First-principles data

According to rSCAN, a (100)-oriented film of ordered Zr0.5Ti0.5O2 (~8 Å thick, outermost O replaced by Se) has a theoretical band gap of 2.8 eV. At the PBEsol level, the ZrNF(110) surface in No. 216 (d_slab = 3.6 Å) shows a theoretical band gap of 3.5 eV.